Simulation summary

Ge7Si [No. 115], +2% uniaxial strain along [100], other dimensions held by DFT (PBEsol) => calculated VBM–CBM gap 0.0 eV